Er15Lu48Si (space group P-6m2) by PBEsol → rigidity modulus 33 GPa, Young modulus 81 GPa
Ta2AlC MAX phase(10-11) surface by r2SCAN → surface energy σ 2.5 J/m^2
Ca2Pd5O12 (space group P-1) by r2SCAN → total magnetic moment per atom 0.0 μB/atom
GeMo2O6 (space group P42/mnm) by r2SCAN → ρ 6.35 g/cm^3, energy above the lowest-energy combination of other phases 32 meV atom⁻¹, cohesive energy 5.56 eV/atom, electronic DOS g(E_F) 0.11 per eV per atom